First-principles data

Calculations on an added oxygen atom in amorphous Ta₄N₅ (in one cell, at the highest saddle of the easiest endless path, with nearby atoms Ta 1.99, Ta 2.04, Ta 2.18, Ta 2.34 Å away, without zero-point energy) with r2SCAN (remark: not checked against measurements; a most stable site has a host atom moved to another place, and a lower one may have been missed; a lower path may have been missed; for H in metallic glasses such barriers are mostly above the measured ones; a learned potential made the glass) yield a diffusion activation energy of 3.70 eV.
Calculations on an added fluorine atom in amorphous TiN (no ZPVE, mean of per-cell values) with PBEsol on rescaled r²SCAN geometries (remark: not checked against measurements; a cell of the glass isn't fully settled; a most stable site has a host atom moved to another place, and a lower one may have been missed; for H in metallic glasses such barriers are mostly above the measured ones; a learned potential made the glass) yield a diffusion activation energy of 2.85 eV.
Calculations on an added nitrogen atom in amorphous Ti₃₇Al₂₇C₃₆ (in one cell, at the highest saddle of the easiest endless path, with nearby atoms Al 1.84, Ti 2.01, Al 2.08, Ti 2.47 Å away, without zero-point energy) with RPBE on rescaled r²SCAN geometries (remark: not checked against measurements; the glass itself settled at a site, which makes this unsure; for H in metallic glasses such barriers are mostly above the measured ones; a learned potential made the glass) yield a diffusion activation energy of 1.82 eV.
With RPBE on rescaled r²SCAN geometries, we obtain for an added oxygen atom in amorphous Ta₂N (no ZPVE, mean of per-cell values) (remark: not checked against measurements; the glass itself settled at a site, which makes this unsure; a most stable site has a host atom moved to another place, and a lower one may have been missed; for H in metallic glasses such barriers are mostly above the measured ones; a learned potential made the glass) a diffusion activation energy of 1.88 eV.
With PBEsol on rescaled r²SCAN geometries, we obtain for an extra H atom in amorphous Ni50Zr50 (in one cell, at the highest saddle of the easiest endless path, with nearby atoms Ni 1.65, Zr 2.06, Zr 2.08, Zr 2.14 Å away, without zero-point energy) (remark: the same calculation in r2SCAN missed its lab check on diffusion barriers; the glass itself settled at a site, which makes this unsure; for H in metallic glasses such barriers are mostly above the measured ones; a learned potential made the glass) a diffusion activation energy of 0.63 eV.
Calculations on an added fluorine atom in amorphous Ta₄N₅ (in one cell, at the highest saddle of the easiest endless path, with nearby atoms Ta 2.18, Ta 2.21, N 2.29, N 2.42, N 2.43 Å away, without zero-point energy) with r2SCAN (remark: not checked against measurements; a most stable site has a host atom moved to another place, and a lower one may have been missed; for H in metallic glasses such barriers are mostly above the measured ones; a learned potential made the glass) yield a diffusion activation energy of 3.52 eV.
With r2SCAN, we obtain for an added chlorine atom in amorphous Ti₃₇Al₂₇C₃₆ (no ZPVE, mean of per-cell values) (remark: not checked against measurements; a site's energy may be too low, if the glass itself settled; a most stable site has a host atom moved to another place, and a lower one may have been missed; for H in metallic glasses such barriers are mostly above the measured ones; a learned potential made the glass) a diffusion activation energy of 2.43 eV.
Calculations on an extra F atom in amorphous Ti35Si22N43 (in one cell, at the highest saddle of the easiest endless path, with nearby atoms Si 1.76, Ti 1.98, N 2.30 Å away, without zero-point energy) with r2SCAN (remark: not checked against measurements; the glass itself settled at a site, which makes this unsure; for H in metallic glasses such barriers are mostly above the measured ones; a learned potential made the glass) yield a diffusion activation energy of 2.23 eV.
Calculations on an added oxygen atom in amorphous Ir₄₅Ta₅₅ (in one cell, at the highest saddle of the easiest endless path, with nearby atoms Ta 2.01, Ta 2.04, Ta 2.12, Ir 2.21 Å away, without zero-point energy) with r2SCAN (remark: not checked against measurements; a site's energy may be too low, if the glass itself settled; for H in metallic glasses such barriers are mostly above the measured ones; a learned potential made the glass) yield a diffusion activation energy of 2.27 eV.
With PBEsol on rescaled r²SCAN geometries, we obtain for an added oxygen atom in amorphous Ru₇₀Ta₃₀ (in one cell, at the highest saddle of the easiest endless path, with nearby atoms Ru 1.99, Ru 2.03, Ru 2.04, Ta 2.16, Ta 2.65 Å away, without zero-point energy) (remark: not checked against measurements; a most stable site has a host atom moved to another place, and a lower one may have been missed; for H in metallic glasses such barriers are mostly above the measured ones; a learned potential made the glass) a diffusion activation energy of 2.14 eV.
With RPBE on rescaled r²SCAN geometries, we obtain for an added oxygen atom in amorphous TiSi (in one cell, at the highest saddle of the easiest endless path, with nearby atoms Si 1.70, Ti 2.05, Ti 2.21, Ti 2.44 Å away, without zero-point energy) (remark: not checked against measurements; a most stable site has a host atom moved to another place, and a lower one may have been missed; for H in metallic glasses such barriers are mostly above the measured ones; a learned potential made the glass) a diffusion activation energy of 1.95 eV.
With PBEsol on rescaled r²SCAN geometries, we obtain for an added hydrogen atom in amorphous W₂N (in one cell, at the highest saddle of the easiest endless path, with nearby atoms W 1.88, W 1.91, W 2.01, W 2.36 Å away, without zero-point energy) (remark: not checked against measurements; the glass itself settled at a site, which makes this unsure; for H in metallic glasses such barriers are mostly above the measured ones; a learned potential made the glass) a diffusion activation energy of 0.65 eV.
Calculations on an added chlorine atom in amorphous Ta₂N (no ZPVE, mean of per-cell values) with r2SCAN (remark: not checked against measurements; the glass itself settled at a site, which makes this unsure; a saddle's energy may be too low, if the glass itself settled; a most stable site has a host atom moved to another place, and a lower one may have been missed; an unconverged hop may be higher; a cell of the glass isn't fully settled; for H in metallic glasses such barriers are mostly above the measured ones; a learned potential made the glass) yield a diffusion activation energy of 3.77 eV.
Calculations on an added oxygen atom in amorphous Ta₇₅Si₂₅ (no ZPVE, mean of per-cell values) with RPBE on rescaled r²SCAN geometries (remark: not checked against measurements; the glass itself settled at a site, which makes this unsure; for H in metallic glasses such barriers are mostly above the measured ones; a learned potential made the glass) yield a diffusion activation energy of 1.81 eV.
Calculations on an added fluorine atom in amorphous MoN (in one cell, at the highest saddle of the easiest endless path, with nearby atoms Mo 2.06, Mo 2.07, Mo 2.14, N 2.21, N 2.23, N 2.33, Mo 2.51 Å away, without zero-point energy) with PBEsol on rescaled r²SCAN geometries (remark: not checked against measurements; a most stable site has a host atom moved to another place, and a lower one may have been missed; for H in metallic glasses such barriers are mostly above the measured ones; a learned potential made the glass) yield a diffusion activation energy of 3.35 eV.